crystal; space group; method; result
cadmoindite (cadmium thioindate); -; r2SCAN+rVV10; magnetization M 0.00 Bohr magnetons per atom
Cs₂InAsTe; Pbcm, #57; r2SCAN+rVV10; ΔHf -0.85 eV atom⁻¹